Relaxed structures from a DFT study of F at the coincidence interface of Ru(0001) with two sheets of graphene

They can include metastable forms and reference structures, such as a clean host or a free molecule. Learned potentials proposed many of the starting structures, and made any amorphous part.

A periodic cell (C64FRu91), relaxed in r2SCAN+rVV10 with the first 45 atoms held:
156
Lattice="9.4387 2.3355 0 -6.7419 7.0064 0 -5.3935 1.557 21.6788" pbc="T T T"
C 0.652 2.34 15.32
C -6.762 7.011 15.32
C -4.403 7.597 15.32
C -5.752 7.985 15.275
C -1.706 1.754 15.358
C -3.054 2.145 15.386
C -0.696 2.728 15.373
C 3.01 2.925 15.358
C 1.661 3.314 15.373
C -3.391 3.509 15.397
C 5.372 3.507 15.397
C -4.739 3.899 15.386
C 4.023 3.898 15.386
C -5.076 5.262 15.358
C 3.686 5.261 15.397
C -6.424 5.65 15.373
C -4.065 6.236 15.373
C -8.11 7.398 15.373
C -3.393 8.57 15.373
C -1.033 4.089 15.487
C -2.381 4.481 15.474
C 1.326 4.673 15.488
C 2.339 5.649 15.474
C -2.72 5.847 15.488
C 2.005 7.013 15.487
C -2.046 8.182 15.487
C 0.319 8.764 15.488
C -1.033 9.153 15.474
C -0.021 5.062 15.56
C -0.358 6.428 15.624
C -1.71 6.819 15.56
C 0.657 7.403 15.56
Ru -3.054 1.765 18.671
Ru -7.096 4.091 18.667
Ru -4.411 4.089 18.671
Ru -1.71 4.089 18.667
Ru 1.001 4.087 18.668
Ru 3.694 4.088 18.671
Ru -8.449 6.44 18.668
Ru -5.756 6.429 18.675
Ru -3.065 6.421 18.668
Ru -0.358 6.428 18.653
Ru -7.097 8.766 18.675
Ru -4.402 8.759 18.675
Ru -1.707 8.768 18.667
Ru 5.035 4.873 1.148
Ru -0.359 0.201 1.154
Ru -1.71 2.537 1.154
Ru 0.989 2.538 1.154
Ru 3.688 2.539 1.154
Ru 6.382 2.536 1.157
Ru -3.054 4.872 1.157
Ru -0.359 4.873 1.156
Ru 2.338 4.874 1.157
Ru -4.403 7.208 1.154
Ru -1.706 7.209 1.156
Ru 0.99 7.207 1.156
Ru 3.688 7.206 1.154
Ru 0.99 0.98 3.279
Ru -3.056 3.317 3.281
Ru -0.361 3.315 3.281
Ru 2.34 3.321 3.277
Ru 5.038 3.316 3.282
Ru 7.727 3.313 3.277
Ru -4.399 5.648 3.277
Ru 3.686 5.648 3.281
Ru -1.703 5.652 3.287
Ru 0.988 5.653 3.287
Ru -3.054 7.989 3.281
Ru -0.359 7.983 3.287
Ru 2.341 7.984 3.281
Ru -1.722 2.533 5.401
Ru 1.002 2.538 5.39
Ru 6.381 2.536 5.422
Ru 3.69 2.551 5.402
Ru -3.053 4.87 5.421
Ru -0.357 4.866 5.415
Ru 2.339 4.874 5.421
Ru 5.035 4.872 5.411
Ru -7.107 7.217 5.391
Ru -4.408 7.197 5.391
Ru -1.712 7.209 5.416
Ru 0.994 7.212 5.415
Ru 3.697 7.197 5.401
Ru -1.714 0.975 7.538
Ru -3.048 3.318 7.545
Ru -0.361 3.279 7.505
Ru 2.339 3.323 7.537
Ru 5.034 3.307 7.544
Ru -4.396 5.644 7.537
Ru 3.681 5.654 7.545
Ru -5.752 7.986 7.496
Ru -3.083 8.006 7.505
Ru 2.37 8 7.504
Ru -1.708 5.645 7.558
Ru 0.996 5.652 7.558
Ru -0.363 7.989 7.558
Ru -0.351 4.7 9.549
Ru 1.135 7.297 9.55
Ru -1.719 2.537 9.611
Ru 0.971 2.539 9.575
Ru 3.694 2.547 9.612
Ru -5.745 4.86 9.611
Ru -3.064 4.872 9.621
Ru 2.342 4.863 9.622
Ru 5.036 4.871 9.554
Ru -7.094 7.188 9.575
Ru -4.39 7.22 9.574
Ru -1.857 7.287 9.551
Ru -0.353 9.549 9.621
F -0.358 6.428 10.658
C 0.655 2.375 11.847
C -4.403 2.534 11.789
C -5.415 6.616 11.818
C -6.795 6.992 11.847
C -4.372 7.574 11.845
C -7.103 8.374 11.818
C -4.736 8.957 11.817
C -1.711 1.761 11.87
C 3.021 2.924 11.87
C -3.375 3.52 11.925
C 5.377 3.486 11.922
C -5.08 5.251 11.872
C 3.668 5.266 11.927
C -2.022 3.134 12.023
C -6.114 4.295 12.026
C 2.646 4.31 11.974
C -3.692 4.882 11.973
C -9.466 7.749 11.971
C -2.376 9.512 12.02
C 0.318 3.718 12.254
C -7.79 6.029 12.253
C -3.04 7.194 12.251
C -1.024 4.099 12.367
C 1.323 4.69 12.36
C -2.701 5.838 12.358
C 1.99 7.011 12.368
C -2.038 8.166 12.364
C 0.305 8.749 12.358
C -0.7 7.801 12.649
C -1.377 5.442 12.65
C 1.004 6.035 12.651
C -0.358 6.426 12.818
Ru -4.404 2.536 20.709
Ru -1.707 2.539 20.708
Ru -5.754 4.869 20.708
Ru -3.056 4.87 20.705
Ru -0.358 4.873 20.701
Ru 2.339 4.871 20.705
Ru -9.797 7.208 20.705
Ru -7.102 7.207 20.706
Ru -4.403 7.204 20.706
Ru -1.706 7.205 20.701
Ru 0.988 7.207 20.701
Ru -5.75 9.544 20.706
Ru -3.052 9.541 20.708

A periodic cell (C64FRu90), relaxed in r2SCAN+rVV10 with the first 45 atoms held:
155
Lattice="9.4387 2.3355 0 -6.7419 7.0064 0 -5.3935 1.557 21.6788" pbc="T T T"
C 0.652 2.34 15.32
C -6.762 7.011 15.32
C -4.403 7.597 15.32
C -5.752 7.985 15.275
C -1.706 1.754 15.358
C -3.054 2.145 15.386
C -0.696 2.728 15.373
C 3.01 2.925 15.358
C 1.661 3.314 15.373
C -3.391 3.509 15.397
C 5.372 3.507 15.397
C -4.739 3.899 15.386
C 4.023 3.898 15.386
C -5.076 5.262 15.358
C 3.686 5.261 15.397
C -6.424 5.65 15.373
C -4.065 6.236 15.373
C -8.11 7.398 15.373
C -3.393 8.57 15.373
C -1.033 4.089 15.487
C -2.381 4.481 15.474
C 1.326 4.673 15.488
C 2.339 5.649 15.474
C -2.72 5.847 15.488
C 2.005 7.013 15.487
C -2.046 8.182 15.487
C 0.319 8.764 15.488
C -1.033 9.153 15.474
C -0.021 5.062 15.56
C -0.358 6.428 15.624
C -1.71 6.819 15.56
C 0.657 7.403 15.56
Ru -3.054 1.765 18.671
Ru -7.096 4.091 18.667
Ru -4.411 4.089 18.671
Ru -1.71 4.089 18.667
Ru 1.001 4.087 18.668
Ru 3.694 4.088 18.671
Ru -8.449 6.44 18.668
Ru -5.756 6.429 18.675
Ru -3.065 6.421 18.668
Ru -0.358 6.428 18.653
Ru -7.097 8.766 18.675
Ru -4.402 8.759 18.675
Ru -1.707 8.768 18.667
Ru -0.373 0.211 1.158
Ru -1.723 2.545 1.154
Ru 0.979 2.545 1.162
Ru 3.673 2.548 1.153
Ru 6.369 2.548 1.153
Ru -3.07 4.878 1.151
Ru -0.372 4.881 1.158
Ru 2.328 4.88 1.151
Ru 5.022 4.88 1.168
Ru -4.417 7.214 1.162
Ru -1.722 7.215 1.157
Ru 0.976 7.216 1.158
Ru 3.676 7.214 1.155
Ru 0.967 0.994 3.29
Ru -3.078 3.326 3.286
Ru -0.377 3.324 3.281
Ru 2.32 3.33 3.296
Ru 5.014 3.329 3.285
Ru 7.709 3.328 3.3
Ru -4.426 5.66 3.297
Ru -1.729 5.663 3.285
Ru 0.969 5.665 3.281
Ru 3.666 5.661 3.284
Ru -3.076 7.998 3.284
Ru -0.379 7.999 3.276
Ru 2.318 8.001 3.282
Ru -1.74 2.556 5.416
Ru 0.966 2.556 5.42
Ru 3.662 2.554 5.415
Ru 6.356 2.554 5.415
Ru -3.084 4.884 5.409
Ru -0.388 4.886 5.407
Ru 2.31 4.89 5.412
Ru 5.007 4.889 5.433
Ru -7.13 7.227 5.418
Ru -4.433 7.221 5.415
Ru -1.729 7.224 5.407
Ru 0.964 7.234 5.408
Ru 3.663 7.224 5.414
Ru -1.753 1.017 7.546
Ru -0.384 3.345 7.528
Ru 5.024 3.35 7.532
Ru -4.434 5.664 7.548
Ru -1.729 5.668 7.521
Ru 0.952 5.685 7.521
Ru 3.675 5.676 7.525
Ru -5.77 8.015 7.524
Ru -3.094 7.998 7.523
Ru -0.401 8.001 7.534
Ru 2.31 8.001 7.527
Ru -3.13 3.303 7.554
Ru 2.319 3.342 7.561
Ru -7.121 7.232 9.536
Ru 3.695 2.507 9.58
Ru -1.73 2.585 9.602
Ru 0.899 2.56 9.592
Ru -5.779 4.937 9.606
Ru -3.087 4.861 9.563
Ru -0.356 4.923 9.556
Ru 2.268 4.957 9.564
Ru -1.782 7.224 9.582
Ru -4.447 7.272 9.6
Ru 0.975 7.253 9.596
Ru -0.362 9.517 9.606
F 4.184 4.443 10.147
C -7.232 7.283 11.748
C -1.173 2.989 11.813
C -1.506 4.354 11.788
C -2.873 4.738 11.823
C -0.47 5.315 11.808
C -6.892 5.905 11.819
C -3.186 6.118 11.811
C -4.531 6.513 11.828
C -0.827 6.697 11.802
C -2.171 7.115 11.837
C 0.187 7.671 11.831
C 0.212 2.618 11.898
C -5.548 5.5 11.856
C 1.531 7.256 11.895
C -8.601 7.678 11.857
C -4.849 7.882 11.934
C -6.206 8.266 11.854
C -0.176 9.054 11.914
C -2.207 2.036 11.954
C -3.874 3.77 12.149
C 0.866 4.932 12.139
C -2.509 8.476 12.136
C 1.207 3.581 12.216
C -5.215 4.154 12.172
C 1.873 5.9 12.182
C -3.851 8.856 12.21
C -1.507 9.446 12.234
C -3.533 2.425 12.269
C 2.546 3.199 12.413
C 3.213 5.531 12.387
C 4.91 3.788 12.454
C 3.554 4.172 12.533
Ru -4.41 2.539 20.714
Ru -1.715 2.542 20.71
Ru -5.759 4.872 20.71
Ru -3.063 4.873 20.711
Ru -0.364 4.879 20.699
Ru 2.333 4.875 20.711
Ru -9.804 7.212 20.709
Ru -7.108 7.211 20.708
Ru -4.41 7.209 20.71
Ru -1.709 7.208 20.699
Ru 0.98 7.207 20.699
Ru -5.756 9.546 20.707
Ru -3.059 9.545 20.711

A slab (C64FRu91), relaxed in r2SCAN+rVV10 with the first 45 atoms held:
156
Lattice="9.4387 2.3355 0 -6.7419 7.0064 0 0 0 32.23" pbc="T T F"
C 0.99 0.979 9.718
C 2.339 0.591 9.763
C 3.349 1.564 9.815
C 0.652 2.34 9.763
C 9.419 2.34 9.763
C -0.696 2.728 9.815
C 8.071 2.727 9.815
C 3.01 2.925 9.8
C 1.661 3.314 9.815
C 5.372 3.507 9.839
C 4.023 3.898 9.829
C 7.733 4.089 9.8
C 6.385 4.48 9.829
C 3.686 5.261 9.839
C 6.048 5.844 9.839
C -4.065 6.236 9.815
C 4.7 6.234 9.829
C 4.363 7.597 9.8
C 3.015 7.985 9.815
C 4.696 1.176 9.93
C 7.061 1.758 9.931
C 5.709 2.147 9.916
C -1.033 4.089 9.93
C -2.381 4.481 9.916
C 1.326 4.673 9.931
C 2.339 5.649 9.916
C -2.72 5.847 9.931
C 2.005 7.013 9.93
C -0.021 5.062 10.002
C -1.71 6.819 10.002
C 0.657 7.403 10.002
C -0.358 6.428 10.066
Ru -0.355 1.76 13.117
Ru 2.34 1.753 13.117
Ru 5.035 1.762 13.11
Ru -1.71 4.089 13.11
Ru 1.001 4.087 13.111
Ru 3.694 4.088 13.114
Ru 6.385 4.1 13.114
Ru -5.756 6.429 13.117
Ru -3.065 6.421 13.111
Ru -0.358 6.428 13.096
Ru 2.343 6.426 13.11
Ru 5.028 6.424 13.114
Ru 0.99 8.775 13.111
C -0.354 1.347 6.477
C 2.005 1.931 6.477
C 0.657 2.32 6.478
C 4.365 2.514 6.498
C 3.017 2.903 6.489
C -2.039 3.098 6.497
C 6.725 3.098 6.498
C 5.377 3.487 6.498
C 0.32 3.682 6.498
C -1.028 4.071 6.508
C 7.736 4.071 6.488
C 2.68 4.266 6.497
C 1.332 4.655 6.508
C -3.725 4.85 6.497
C 5.039 4.85 6.496
C 3.691 5.239 6.498
C -1.365 5.434 6.52
C -2.714 5.823 6.508
C 6.051 5.823 6.498
C 0.994 6.018 6.521
C -0.354 6.407 6.528
C -5.411 6.601 6.477
C 3.354 6.602 6.497
C 2.006 6.991 6.508
C -3.051 7.185 6.499
C -4.399 7.574 6.479
C 4.365 7.574 6.488
C -0.691 7.769 6.521
C -2.04 8.158 6.508
C 1.669 8.353 6.499
C 0.32 8.742 6.508
C 2.68 9.326 6.479
Ru -1.706 2.538 15.159
Ru 0.993 2.536 15.156
Ru 3.69 2.534 15.158
Ru 6.384 2.536 15.156
Ru 9.079 2.535 15.156
Ru -3.055 4.868 15.156
Ru -0.357 4.872 15.15
Ru 2.341 4.87 15.157
Ru 5.036 4.87 15.162
Ru -4.402 7.204 15.156
Ru -1.704 7.204 15.152
Ru 0.989 7.205 15.151
Ru 3.686 7.203 15.158
Ru -0.358 1.756 17.289
Ru 2.338 1.755 17.29
Ru 5.036 1.754 17.287
Ru -1.705 4.093 17.288
Ru 0.989 4.092 17.287
Ru 3.686 4.091 17.29
Ru 6.384 4.091 17.29
Ru -5.752 6.427 17.29
Ru -3.054 6.427 17.287
Ru -0.358 6.427 17.284
Ru 2.337 6.427 17.288
Ru 5.035 6.428 17.292
Ru 0.99 8.761 17.289
Ru -1.707 2.534 19.423
Ru 0.99 2.534 19.421
Ru 3.689 2.534 19.421
Ru 6.382 2.534 19.421
Ru 9.08 2.533 19.421
Ru -3.055 4.869 19.421
Ru -0.359 4.87 19.422
Ru 2.339 4.868 19.423
Ru 5.035 4.867 19.422
Ru -4.404 7.205 19.421
Ru -1.706 7.205 19.423
Ru 0.989 7.204 19.422
Ru 3.686 7.204 19.421
Ru -0.361 1.757 21.555
Ru 2.338 1.758 21.558
Ru 5.035 1.753 21.564
Ru -1.708 4.092 21.557
Ru 0.991 4.09 21.556
Ru 3.685 4.093 21.564
Ru 6.386 4.093 21.564
Ru -5.752 6.427 21.555
Ru -3.053 6.429 21.555
Ru -0.357 6.428 21.557
Ru 2.339 6.424 21.556
Ru 5.036 6.427 21.559
Ru 0.989 8.762 21.558
Ru -1.705 2.537 23.703
Ru 0.988 2.534 23.692
Ru 3.682 2.529 23.682
Ru 6.392 2.532 23.682
Ru 9.079 2.536 23.686
Ru -3.054 4.873 23.692
Ru -0.357 4.87 23.694
Ru 2.336 4.869 23.702
Ru 5.035 4.878 23.682
Ru -4.401 7.207 23.686
Ru -1.704 7.203 23.703
Ru 0.993 7.204 23.693
Ru 3.688 7.204 23.686
Ru 2.306 1.739 25.728
Ru -0.35 1.756 25.734
Ru 5.042 1.776 25.736
Ru -1.697 4.101 25.735
Ru 0.978 4.097 25.735
Ru 3.7 4.078 25.735
Ru 6.365 4.09 25.736
Ru -5.751 6.428 25.734
Ru -3.06 6.422 25.733
Ru -0.355 6.416 25.735
Ru 2.336 6.436 25.734
Ru 5.036 6.465 25.728
Ru 1.023 8.744 25.729
F 5.037 3.312 27.374

A slab (C64FRu91), relaxed in r2SCAN+rVV10 with the first 45 atoms held:
156
Lattice="9.4387 2.3355 0 -6.7419 7.0064 0 0 0 32.23" pbc="T T F"
C 0.99 0.979 9.718
C 2.339 0.591 9.763
C 3.349 1.564 9.815
C 0.652 2.34 9.763
C 9.419 2.34 9.763
C -0.696 2.728 9.815
C 8.071 2.727 9.815
C 3.01 2.925 9.8
C 1.661 3.314 9.815
C 5.372 3.507 9.839
C 4.023 3.898 9.829
C 7.733 4.089 9.8
C 6.385 4.48 9.829
C 3.686 5.261 9.839
C 6.048 5.844 9.839
C -4.065 6.236 9.815
C 4.7 6.234 9.829
C 4.363 7.597 9.8
C 3.015 7.985 9.815
C 4.696 1.176 9.93
C 7.061 1.758 9.931
C 5.709 2.147 9.916
C -1.033 4.089 9.93
C -2.381 4.481 9.916
C 1.326 4.673 9.931
C 2.339 5.649 9.916
C -2.72 5.847 9.931
C 2.005 7.013 9.93
C -0.021 5.062 10.002
C -1.71 6.819 10.002
C 0.657 7.403 10.002
C -0.358 6.428 10.066
Ru -0.355 1.76 13.117
Ru 2.34 1.753 13.117
Ru 5.035 1.762 13.11
Ru -1.71 4.089 13.11
Ru 1.001 4.087 13.111
Ru 3.694 4.088 13.114
Ru 6.385 4.1 13.114
Ru -5.756 6.429 13.117
Ru -3.065 6.421 13.111
Ru -0.358 6.428 13.096
Ru 2.343 6.426 13.11
Ru 5.028 6.424 13.114
Ru 0.99 8.775 13.111
C -0.377 1.314 6.478
C 1.983 1.898 6.477
C 0.634 2.287 6.478
C 4.342 2.482 6.498
C 2.994 2.871 6.489
C -2.062 3.065 6.497
C 6.702 3.065 6.499
C 5.354 3.454 6.499
C 0.298 3.649 6.498
C -1.051 4.038 6.507
C 7.713 4.038 6.489
C 2.657 4.233 6.498
C 1.309 4.622 6.508
C -3.748 4.817 6.497
C 5.017 4.817 6.496
C 3.668 5.206 6.499
C -1.388 5.401 6.52
C -2.737 5.79 6.508
C 6.028 5.79 6.498
C 0.972 5.985 6.521
C -0.377 6.374 6.528
C -5.433 6.569 6.478
C 3.331 6.569 6.498
C 1.983 6.958 6.509
C -3.074 7.152 6.499
C -4.422 7.542 6.479
C 4.342 7.542 6.489
C -0.714 7.736 6.522
C -2.062 8.126 6.509
C 1.646 8.32 6.501
C 0.297 8.709 6.51
C 2.657 9.293 6.48
Ru -1.706 2.537 15.158
Ru 0.993 2.536 15.157
Ru 3.691 2.534 15.158
Ru 6.384 2.536 15.156
Ru 9.08 2.535 15.155
Ru -3.055 4.869 15.156
Ru -0.357 4.872 15.151
Ru 2.341 4.87 15.156
Ru 5.036 4.87 15.163
Ru -4.402 7.204 15.156
Ru -1.704 7.205 15.151
Ru 0.99 7.205 15.152
Ru 3.685 7.204 15.158
Ru -0.358 1.757 17.288
Ru 2.339 1.755 17.289
Ru 5.035 1.754 17.289
Ru -1.705 4.094 17.289
Ru 0.99 4.093 17.287
Ru 3.686 4.091 17.29
Ru 6.384 4.091 17.29
Ru -5.752 6.426 17.291
Ru -3.054 6.427 17.288
Ru -0.358 6.427 17.284
Ru 2.337 6.427 17.288
Ru 5.035 6.427 17.29
Ru 0.99 8.761 17.287
Ru -1.707 2.532 19.421
Ru 0.989 2.534 19.422
Ru 3.687 2.534 19.421
Ru 6.386 2.534 19.421
Ru 9.078 2.534 19.42
Ru -3.055 4.869 19.421
Ru -0.358 4.869 19.421
Ru 2.338 4.869 19.422
Ru 5.036 4.868 19.424
Ru -4.403 7.204 19.421
Ru -1.707 7.204 19.421
Ru 0.99 7.205 19.423
Ru 3.686 7.204 19.422
Ru -0.356 1.757 21.563
Ru 2.336 1.757 21.555
Ru 5.035 1.758 21.559
Ru -1.705 4.091 21.559
Ru 0.989 4.092 21.557
Ru 3.687 4.09 21.556
Ru 6.382 4.093 21.564
Ru -5.753 6.426 21.558
Ru -3.055 6.427 21.555
Ru -0.356 6.429 21.555
Ru 2.339 6.428 21.557
Ru 5.035 6.424 21.556
Ru 0.99 8.759 21.564
Ru -1.707 2.543 23.682
Ru 0.992 2.537 23.703
Ru 3.685 2.534 23.692
Ru 6.379 2.529 23.682
Ru 9.089 2.532 23.682
Ru -3.054 4.868 23.686
Ru -0.357 4.873 23.692
Ru 2.34 4.87 23.694
Ru 5.033 4.869 23.702
Ru -4.404 7.207 23.686
Ru -1.704 7.207 23.686
Ru 0.993 7.203 23.703
Ru 3.69 7.204 23.692
Ru 5.003 1.739 25.728
Ru -0.376 1.755 25.736
Ru 2.347 1.756 25.734
Ru -1.706 4.13 25.728
Ru 1 4.1 25.735
Ru 3.675 4.096 25.735
Ru 6.396 4.078 25.735
Ru -5.72 6.409 25.728
Ru -3.055 6.428 25.734
Ru -0.363 6.422 25.733
Ru 2.342 6.416 25.735
Ru 5.033 6.436 25.733
Ru 0.997 8.782 25.736
F 7.733 3.31 27.374

A slab (C64FRu90), relaxed in r2SCAN+rVV10 with the first 45 atoms held:
155
Lattice="9.4387 2.3355 0 -6.7419 7.0064 0 0 0 32.23" pbc="T T F"
C 0.99 0.979 9.718
C 2.339 0.591 9.763
C 3.349 1.564 9.815
C 0.652 2.34 9.763
C 9.419 2.34 9.763
C -0.696 2.728 9.815
C 8.071 2.727 9.815
C 3.01 2.925 9.8
C 1.661 3.314 9.815
C 5.372 3.507 9.839
C 4.023 3.898 9.829
C 7.733 4.089 9.8
C 6.385 4.48 9.829
C 3.686 5.261 9.839
C 6.048 5.844 9.839
C -4.065 6.236 9.815
C 4.7 6.234 9.829
C 4.363 7.597 9.8
C 3.015 7.985 9.815
C 4.696 1.176 9.93
C 7.061 1.758 9.931
C 5.709 2.147 9.916
C -1.033 4.089 9.93
C -2.381 4.481 9.916
C 1.326 4.673 9.931
C 2.339 5.649 9.916
C -2.72 5.847 9.931
C 2.005 7.013 9.93
C -0.021 5.062 10.002
C -1.71 6.819 10.002
C 0.657 7.403 10.002
C -0.358 6.428 10.066
Ru -0.355 1.76 13.117
Ru 2.34 1.753 13.117
Ru 5.035 1.762 13.11
Ru -1.71 4.089 13.11
Ru 1.001 4.087 13.111
Ru 3.694 4.088 13.114
Ru 6.385 4.1 13.114
Ru -5.756 6.429 13.117
Ru -3.065 6.421 13.111
Ru -0.358 6.428 13.096
Ru 2.343 6.426 13.11
Ru 5.028 6.424 13.114
Ru 0.99 8.775 13.111
C -0.409 1.276 6.476
C 1.951 1.86 6.476
C 0.603 2.249 6.476
C 4.311 2.444 6.497
C 2.962 2.833 6.487
C -2.094 3.028 6.495
C 6.67 3.028 6.498
C 5.322 3.417 6.498
C 0.266 3.612 6.496
C -1.083 4.001 6.505
C 7.682 4.001 6.488
C 2.625 4.196 6.496
C 1.277 4.585 6.506
C -3.78 4.779 6.495
C 4.985 4.779 6.495
C 3.636 5.169 6.498
C -1.42 5.363 6.518
C -2.768 5.752 6.506
C 5.996 5.752 6.496
C 0.94 5.947 6.521
C -0.409 6.336 6.527
C -5.465 6.531 6.477
C 3.299 6.531 6.497
C 1.951 6.92 6.509
C -3.106 7.115 6.497
C -4.454 7.504 6.477
C 4.311 7.504 6.488
C -0.746 7.699 6.522
C -2.094 8.088 6.508
C 1.614 8.283 6.501
C 0.266 8.672 6.51
C 2.625 9.256 6.479
Ru -1.707 2.538 15.159
Ru 0.992 2.536 15.156
Ru 3.69 2.535 15.16
Ru 6.383 2.537 15.158
Ru 9.081 2.534 15.152
Ru -3.056 4.869 15.158
Ru -0.357 4.872 15.151
Ru 2.34 4.869 15.157
Ru 5.036 4.87 15.164
Ru -4.404 7.202 15.152
Ru -1.704 7.205 15.151
Ru 0.99 7.205 15.152
Ru 3.686 7.206 15.154
Ru -0.357 1.757 17.286
Ru 2.338 1.756 17.286
Ru 5.036 1.753 17.287
Ru -1.706 4.094 17.287
Ru 0.989 4.093 17.288
Ru 3.685 4.092 17.29
Ru 6.384 4.092 17.288
Ru -5.752 6.427 17.302
Ru -3.054 6.426 17.284
Ru -0.357 6.428 17.285
Ru 2.337 6.429 17.286
Ru 5.034 6.429 17.288
Ru 0.99 8.761 17.284
Ru -1.708 2.535 19.419
Ru 0.99 2.532 19.433
Ru 3.687 2.533 19.42
Ru 6.383 2.535 19.418
Ru 9.082 2.534 19.419
Ru -3.056 4.869 19.434
Ru -0.359 4.869 19.422
Ru 2.337 4.868 19.42
Ru 5.034 4.869 19.42
Ru -4.407 7.205 19.419
Ru -1.706 7.203 19.419
Ru 0.989 7.205 19.434
Ru 3.687 7.208 19.422
Ru 2.34 1.748 21.561
Ru 5.039 1.749 21.553
Ru -0.361 1.752 21.561
Ru -1.708 4.089 21.553
Ru 0.993 4.09 21.558
Ru 3.683 4.09 21.551
Ru 6.38 4.087 21.551
Ru -5.752 6.428 21.578
Ru -3.066 6.428 21.555
Ru -0.359 6.428 21.555
Ru 2.347 6.432 21.554
Ru 5.027 6.428 21.556
Ru 0.999 8.768 21.556
Ru -1.72 2.531 23.68
Ru 0.99 2.541 23.684
Ru 3.703 2.517 23.675
Ru 6.39 2.544 23.683
Ru 9.107 2.517 23.693
Ru -3.049 4.863 23.688
Ru -0.36 4.865 23.673
Ru 2.343 4.863 23.682
Ru 5.013 4.857 23.687
Ru -4.433 7.19 23.695
Ru -1.708 7.201 23.682
Ru 0.994 7.202 23.684
Ru 3.694 7.249 23.696
Ru -0.341 1.751 25.746
Ru 2.314 1.758 25.745
Ru 5.094 1.762 25.717
Ru -1.646 4.028 25.731
Ru 3.661 3.997 25.722
Ru 6.332 4.124 25.721
Ru 0.999 4.199 25.73
Ru -3.027 6.412 25.715
Ru -0.415 6.402 25.73
Ru 2.36 6.412 25.709
Ru 5.031 6.409 25.711
Ru 0.96 8.748 25.714
F 0.994 1.054 27.223

A slab (C64FRu91), relaxed in r2SCAN+rVV10 with the first 45 atoms held:
156
Lattice="9.4387 2.3355 0 -6.7419 7.0064 0 0 0 32.23" pbc="T T F"
C 0.99 0.979 9.718
C 2.339 0.591 9.763
C 3.349 1.564 9.815
C 0.652 2.34 9.763
C 9.419 2.34 9.763
C -0.696 2.728 9.815
C 8.071 2.727 9.815
C 3.01 2.925 9.8
C 1.661 3.314 9.815
C 5.372 3.507 9.839
C 4.023 3.898 9.829
C 7.733 4.089 9.8
C 6.385 4.48 9.829
C 3.686 5.261 9.839
C 6.048 5.844 9.839
C -4.065 6.236 9.815
C 4.7 6.234 9.829
C 4.363 7.597 9.8
C 3.015 7.985 9.815
C 4.696 1.176 9.93
C 7.061 1.758 9.931
C 5.709 2.147 9.916
C -1.033 4.089 9.93
C -2.381 4.481 9.916
C 1.326 4.673 9.931
C 2.339 5.649 9.916
C -2.72 5.847 9.931
C 2.005 7.013 9.93
C -0.021 5.062 10.002
C -1.71 6.819 10.002
C 0.657 7.403 10.002
C -0.358 6.428 10.066
Ru -0.355 1.76 13.117
Ru 2.34 1.753 13.117
Ru 5.035 1.762 13.11
Ru -1.71 4.089 13.11
Ru 1.001 4.087 13.111
Ru 3.694 4.088 13.114
Ru 6.385 4.1 13.114
Ru -5.756 6.429 13.117
Ru -3.065 6.421 13.111
Ru -0.358 6.428 13.096
Ru 2.343 6.426 13.11
Ru 5.028 6.424 13.114
Ru 0.99 8.775 13.111
F -4.4 7.583 4.528
C 2.325 0.582 6.049
C 1.981 1.961 6.391
C -5.443 6.605 6.391
C -3.057 7.196 6.414
C 4.678 1.161 6.501
C -0.378 1.362 6.464
C 0.642 2.336 6.47
C 9.405 2.33 6.471
C 4.345 2.531 6.483
C 2.989 2.916 6.479
C -2.059 3.115 6.533
C 6.704 3.111 6.534
C 5.351 3.498 6.521
C 7.72 4.085 6.512
C -3.746 4.862 6.482
C 5.016 4.865 6.53
C -2.734 5.844 6.5
C 6.028 5.843 6.521
C 4.34 7.594 6.479
C 7.04 1.752 6.575
C 0.3 3.696 6.563
C -1.05 4.085 6.574
C 2.657 4.28 6.56
C 1.31 4.67 6.588
C 3.671 5.253 6.562
C -1.388 5.45 6.587
C 0.973 6.032 6.614
C -0.376 6.422 6.61
C 3.332 6.618 6.56
C 1.984 7.006 6.588
C -0.714 7.783 6.587
C 1.649 8.368 6.564
Ru -0.357 4.872 15.15
Ru -1.705 7.205 15.15
Ru 0.989 7.205 15.15
Ru -1.706 2.537 15.157
Ru 0.993 2.536 15.155
Ru 3.69 2.534 15.157
Ru 6.384 2.536 15.156
Ru 9.079 2.535 15.155
Ru -3.055 4.869 15.156
Ru 2.341 4.87 15.156
Ru 5.036 4.87 15.162
Ru -4.402 7.204 15.155
Ru 3.686 7.204 15.157
Ru -0.358 1.757 17.288
Ru 2.339 1.756 17.288
Ru 5.036 1.754 17.287
Ru -1.706 4.093 17.287
Ru 0.989 4.093 17.287
Ru 3.686 4.091 17.29
Ru 6.384 4.091 17.29
Ru -5.752 6.427 17.288
Ru -3.054 6.427 17.287
Ru -0.358 6.427 17.284
Ru 2.337 6.427 17.287
Ru 5.035 6.428 17.29
Ru 0.989 8.761 17.287
Ru -1.707 2.534 19.422
Ru 0.99 2.534 19.421
Ru 3.687 2.533 19.422
Ru 6.384 2.533 19.422
Ru 9.08 2.534 19.421
Ru -3.055 4.869 19.422
Ru -0.358 4.869 19.422
Ru 2.338 4.869 19.422
Ru 5.035 4.869 19.422
Ru -4.403 7.204 19.421
Ru -1.706 7.204 19.422
Ru 0.99 7.204 19.422
Ru 3.686 7.204 19.422
Ru -0.358 1.756 21.558
Ru 2.338 1.756 21.558
Ru 5.035 1.756 21.559
Ru -1.706 4.092 21.558
Ru 0.99 4.092 21.558
Ru 3.687 4.091 21.559
Ru 6.384 4.092 21.559
Ru -5.752 6.427 21.558
Ru -3.055 6.427 21.558
Ru -0.358 6.427 21.558
Ru 2.338 6.427 21.559
Ru 5.035 6.427 21.559
Ru 0.99 8.763 21.558
Ru -1.705 2.535 23.689
Ru 0.991 2.535 23.689
Ru 3.688 2.535 23.689
Ru 6.385 2.535 23.689
Ru 9.082 2.535 23.689
Ru -3.054 4.87 23.689
Ru -0.357 4.87 23.689
Ru 2.34 4.87 23.689
Ru 5.036 4.87 23.689
Ru -4.402 7.206 23.689
Ru -1.705 7.205 23.689
Ru 0.991 7.206 23.689
Ru 3.688 7.206 23.689
Ru -0.358 1.758 25.733
Ru 2.339 1.757 25.733
Ru 5.036 1.757 25.733
Ru -1.706 4.093 25.734
Ru 0.991 4.093 25.734
Ru 3.688 4.093 25.733
Ru 6.384 4.093 25.733
Ru -5.751 6.428 25.734
Ru -3.054 6.428 25.734
Ru -0.358 6.428 25.734
Ru 2.339 6.428 25.734
Ru 5.036 6.428 25.733
Ru 0.991 8.764 25.734
